PBEsol gives BaBi2O6 (P-31m) a lowest Γ-point phonon frequency excluding acoustic modes (imaginary reported as negative) of 84.84 cm⁻¹.
r2SCAN predicts that CaGd3Se4 (Cmmm) (remark: not the ground state) has a lowest Γ-point phonon frequency excluding acoustic modes (imaginary reported as negative) of 50.08 cm⁻¹.
SevenNet-0 (machine-learned potential) gives TaMo6Cr intermetallic (Cmmm, No. 65) a lowest Γ-point phonon frequency excluding acoustic modes (imaginary reported as negative) of 89.41 cm⁻¹.
PET-OMat-S (machine-learned potential) gives AgInSn intermetallic (C2/m, No. 12) (remark: doubtful: it relaxed to a cell whose proportions differ from the given one's by over 8%) a lowest Γ-point phonon frequency excluding acoustic modes (imaginary reported as negative) of 32.62 cm⁻¹.
PET-OMAD-S (machine-learned potential) gives Ag9Al5Cd intermetallic (R3, No. 146) a lowest Γ-point phonon frequency excluding acoustic modes (imaginary reported as negative) of -33.94 cm⁻¹.
r2SCAN+D3(BJ) gives C10H10Cl2CdN6O2 (P-1, No. 2) (P = 2 GPa) a lowest Γ-point phonon frequency excluding acoustic modes (imaginary reported as negative) of 29.66 cm⁻¹.
MACE-MPA-0 (machine-learned potential) gives CsHfCl3 (cesium hafnium chloride) (P63/mmc, No. 194) a lowest Γ-point phonon frequency excluding acoustic modes (imaginary reported as negative) of 14.92 cm⁻¹.
PBEsol predicts that HfAgSi2 (P4/nmm) has a lowest Γ-point phonon frequency excluding acoustic modes (imaginary reported as negative) of 68.19 cm⁻¹.
SevenNet-l3i5 (machine-learned potential) gives ordered Hf1.5Ti1.5Ru2Ir (P4/mmm, No. 123) a lowest Γ-point phonon frequency excluding acoustic modes (imaginary reported as negative) of -42.40 cm⁻¹.
PET-OMat-S+D3(BJ) (machine-learned potential) predicts that C24H22N2O4 (P-1, No. 2) (P = 1.5 GPa) has a lowest Γ-point phonon frequency excluding acoustic modes (imaginary reported as negative) of 51.47 cm⁻¹.
r2SCAN gives SrSi2-type barium silicide ((001) biaxial strain, ε = +0.75%) a lowest Γ-point phonon frequency excluding acoustic modes (imaginary reported as negative) of 57.53 cm⁻¹.
rVV10 predicts that tetrafluorobenzene (P21/c, No. 14) (P = 6 GPa) has a lowest Γ-point phonon frequency excluding acoustic modes (imaginary reported as negative) of 62.18 cm⁻¹.
PBEsol gives Ga2AlSb2P (Imm2, No. 44) a lowest Γ-point phonon frequency excluding acoustic modes (imaginary reported as negative) of 52.67 cm⁻¹.
PET-MAD-S 1.6+D3(BJ) (machine-learned potential) gives Na4ZnAs2 (sodium zinc arsenide) (R-3m, No. 166) a lowest Γ-point phonon frequency excluding acoustic modes (imaginary reported as negative) of 33.55 cm⁻¹.
WC gives NaTlMnH6 (sodium thallium manganese hydride) (F-43m, No. 216) (remark: not the ground state) a lowest Γ-point phonon frequency excluding acoustic modes (imaginary reported as negative) of -197.7 cm⁻¹.
MACE-MPA-0 (machine-learned potential) predicts that InZrSc5Sn intermetallic (Amm2, No. 38) has a lowest Γ-point phonon frequency excluding acoustic modes (imaginary reported as negative) of 94.63 cm⁻¹.